Computed values

At the SevenNet-l3i5+D3(BJ) (machine-learned potential) level, Sc$_5$Bi$_3$O$_4$S$_8$ (Imm2) shows an average volume per atom of 19 Å^3/atom.